| Compound | System | Theory | Local spin population from Voronoi analysis [electrons] |
|---|---|---|---|
| monoclinic hafnia | complex formed by an Al-on-Hf substitution and Li at an interstitial site, charge +1, spin 1/2, about C1 symmetry, nucleus: Hf with 7 O at 2.06 to 2.21 Å, 3.19 Å from the atom with the most spin | DD-PBE0 on HSE06 geometries | -0.005 |